Formula & Symmetry & System & Method & Remark & Result \\
\hline
organosilicate glass (SiCOH) with CH2 as a quarter of its bridges (modelled as Si32C16O48H32) & - & reaction Si-O + HF → Si-F + H-O of one molecule with one Si-O bond, lowest found in a search over such bonds & rev-vdW-DF2 on r2SCAN+rVV10 geometries & the same calculation in r2SCAN+rVV10 missed its lab check on reaction energies; the glass is a bond-switching model & reaction energy relative to the gas-phase molecule and the pristine glass (negative = exothermic) -0.56 eV \\
Al at the coincidence interface of Rh(111) with N-terminated TiN(111) & - & one solute atom per 1.00 nm², matched at 16:13 surface cells, rotated by 13.9°, TiN strained by -0.4% and -0.4% & PBEsol & the same calculation in r2SCAN missed its lab check; an idealized interface, with no sites tried inside the TiN & Rice-Wang strengthening energy per solute atom (positive = strengthening, negative = embrittling), solute remaining on the Rh surface -0.22 eV \\
amorphous oxide with a metal composition of In:Ga:Zn = 2:2:1 & - & O atom (bonded to 1 In, 1 Ga and 1 Zn; 3.51 Å from the defect) at interstitial H (charge +1; as a hydroxyl; nearest metals In at 2.3 Å, Ga at 2.6 Å, In at 2.6 Å, In at 2.7 Å and Ga at 2.9 Å) & r2SCAN & such values missed their lab check; a learned potential made the glass & ¹⁷O quadrupole coupling C_Q (eQV_zz/h) 5.70 MHz; asymmetry parameter of the nuclear quadrupole interaction 0.07 \\
Si$_{3}$N$_{4}$/GaN (polar faces) & - & N vacancy (charge -1; 3.7 Å into the amorphous Si3N4 from the interface at the Ga face (0001) of GaN; nearest its centre are Si at 0.8 Å, Si at 1.9 Å and Si at 2.1 Å) in a stack & PBEsol on HSE06 geometries & atoms' shifts narrowly missed their lab check; one small model of the interface; includes a wider rearrangement of the stack; atoms move off their sites & defect-induced initial-state ΔE$_{B}$(N 1s) for one atom at a distance of 2.7 Å from the defect center -0.84 eV; defect-induced initial-state ΔE$_{B}$(Si 2p) for one atom at a distance of 2.8 Å from the defect center -0.84 eV; defect-induced initial-state ΔE$_{B}$(N 1s) for one atom at a distance of 2.8 Å from the defect center -0.55 eV; defect-induced N 1s XPS binding energy shift in the initial-state approximation for the one atom of the lower-valued of 2 types located 3.0 Å from the center of the defect -0.48 eV; initial-state N 1s core-level shift (CLS) in binding energy due to the defect for a single atom at 3.0 Å from its centre (higher in value of 2 inequivalent sites there) -0.11 eV; defect-induced Si 2p XPS binding energy shift in the initial-state approximation for the one atom of the lower-valued of 2 types located 3.3 Å from the center of the defect -0.72 eV \\
zinc-blende AlP & F-43m & Cl on P's site, charge +2, no free-carrier scattering & HSE06 (partly with r2SCAN force constants) + T-matrix and Boltzmann transport & the same calculation in r2SCAN missed its lab check on dopants that give free carriers; the defect's scattering is probably a little low & defect concentration giving Δκ$_{L}$/κ$_{L}$,0 = −10% at room temperature 3.8e+18 cm^-3; defect concentration giving Δκ$_{L}$/κ$_{L}$,0 = −50% at room temperature 8.9e+19 cm^-3 \\
H-saturated Si$_{0.5}$Ge$_{0.5}$(100)-(2×1) with one H per dimerized surface atom & - & band of the bend of SiH bonded to two Ge and Si (mixed with the bend of SiH bonded to three Ge; 5 modes per cell), 1.2 nm² cell & PBEsol & not checked against measurements; one random arrangement of the alloy; rough, from few k-points & IR band intensity per simulation cell (sum over both field directions parallel to the surface) 2300 km/mol \\
Si$_{3}$H$_{8}$* on Si-terminated C54-TiSi$_{2}$(111) precovered by Br* at 8.8 nm⁻² & - & 1.36 nm² cell & optB88-vdW//rev-vdW-DF2 & the same calculation in rev-vdW-DF2 missed its lab check on clean surfaces; the surface itself rearranges; the layer rearranges into a lower form than its reference; it may split as it lands; an adsorbed state may be short-lived; the search may have missed a lower arrangement of the layer; may include a further rebuilding of the surface; the layer is metastable; it binds differently on the clean surface & change in adsorption energy relative to the clean surface (positive = weaker binding) 0.26 eV \\
a-HfO$_{2}$ surface, F surface density 6.7 nm⁻² & - & ligand transfer F* + Si(CH3)4 → CH3* + SiF(CH3)3, which hands CH3 to a top Hf atom (originally bonded to 5 F and 1 O), 1.19 nm² cell & transition-state theory on ωB97M-V//r2SCAN+rVV10 & r2SCAN+rVV10 missed its lab check on barriers; one patch of a glass that a learned potential made; the surface is metastable, as it has a lower form & log10(k/s⁻¹) from the adsorbed state at 150 °C -11.2; log10(k/s⁻¹) from the adsorbed state at 250 °C -6.9; log10(k/s⁻¹) from the adsorbed state at 350 °C -3.9 \\
electron-induced cleavage of a free BH$_{2}$(NH$_{3}$) molecule into neutral BH$_{2}$, the NH$_{3}$⁺ fragment ion and 2 outgoing electrons & - & - & r2SCAN-D4//ωB97X-D3(BJ) & not checked against measurements & thermochemical threshold at 0 K 11.35 eV \\
reaction 3 Rh(acac)(CO)2(g) + 8 SiH2I2(g) → Rh3Si4(s) + 4 SiI4(g) + 3 CH3CCH(g) + 3 CH2CO(g) + 6 CO(g) + 13/2 H2(g) + 3 H2O(g) & - & acac: acetylacetonate & r2SCAN+rVV10//rev-vdW-DF2 & this method missed its lab check, putting depositions too far uphill & ZPE-uncorrected reaction energy (electronic energies only) 8.61 eV; free energy change of the reaction at 200 °C, 1 bar of each gas -1.58 eV; free energy change of the reaction at 300 °C, 1 bar of each gas -3.50 eV; free energy change of the reaction at 400 °C, 1 bar of each gas -5.41 eV \\
the gas-phase dissociative ionization e⁻ + GeMe2Cl2 → GeMe2Cl⁺ + Cl + 2 e⁻ & - & - & B2GP-PLYP-D3(BJ)//ωB97X-D3(BJ) & not checked against measurements & thermochemical threshold at 0 K 11.15 eV \\
interstitial hydrogen in amorphous InGaZnO$_{4}$ quenched at 270 K/ps & - & mean over samples & HISS & a learned potential made the glass; not checked against measurements; some of its traps are shallow in r2SCAN, and may ionise in a larger cell & +1/-1 transition level depth below the conduction band edge, from the global-minimum site of each charge state -0.15 eV \\
*TiF$_{4}$ + *AlH$_{3}$ → *AlH$_{3}$F + *TiF$_{3}$ on Al-terminated Al$_{3}$Ti(110) & - & - & harmonic transition-state theory on r2SCAN+rVV10//rev-vdW-DF2 & the same calculation in rev-vdW-DF2 missed its lab check on barriers; may include the slab's own magnetism & log10(k$_{rev}$/s⁻¹) at 300 °C, per site at unit coverages 7.3 \\
C in place of one Mo atom 2.1 Å below the Mo(110) surface & - & C relaxes off the site & RPBE on rescaled rev-vdW-DF2 geometries & the same calculation in rev-vdW-DF2 missed its lab check on pure metals; a host atom moved far off its site & substitution energy E$_{subst}$ with CH$_{4}$ gas minus 2 H$_{2}$ as the C source and solid Mo as the Mo sink 3.45 eV; seg. energy (ref. like site at depth 4.4 Å, negative favors this site) -0.51 eV \\
interstitial H atom in the vicinity of the a-HfO$_{2}$/a-Al$_{2}$O$_{3}$ interface & - & 0.8 Å into the amorphous Al2O3 from interface 2, bonded to 1 O at charge +1, bonded to 2 Hf at charge -1 & HISS & one site in one model; a metastable level in HSE06; the H stays a proton, with its electrons on the stack's own atoms; a charge may be bound only by the small cell; its depth differs with its charge; the same calculation in HSE06 missed its lab check & (+1/0) charge transition level above the a-HfO$_{2}$ VBM 5.58 eV \\
dysprosium-doped wurtzite GaN (8.33% of cation sites) & - & stress-free, one quasi-random Ga44Dy4N48 cell & r2SCAN & not checked against measurements & stiffened longitudinal acoustic velocity along c 7.31 km/s \\